DFT results

compound; symmetry; system; theory; remark; result
β-Si3N4; No. 176; Ti-Si pair (Ti_Si–Si_N), charge +2, Cs symmetry, local vibrational mode: the highest of 2, mainly a stretch of N-Si; r2SCAN; "the ground state's spin is unsure; may lie within the host's longitudinal optical band"; "harmonic wavenumber 1138 cm-1; harmonic wavenumber (³⁰Si in place of ²⁸Si at the defect's Si) 1134 cm-1"
2×2 adatom structure of clean Si(111); -; "band of the bend of SiH bonded to two Cl and Si (the higher in wavenumber of 2 such; one mode per cell) at the reacting site after the step SiH2Cl2(g) → SiHCl2* + H* (at an adatom and the nearest rest atom (bare Si and bare Si)), computational cell 1.5 nm² in area"; rev-vdW-DF2; the product may have lower forms; harmonic wavenumber 740 cm-1